## KTl3MnV2TeO12 (space group No. 1)
DFT (r2SCAN) results
K0: 45 GPa